DFT results

A neutral Ni vacancy in half-Heusler ZrNiSn (F-43m) (Ni-rich) was studied in DFT (r2SCAN), where its defect formation energy equals 2.07 eV.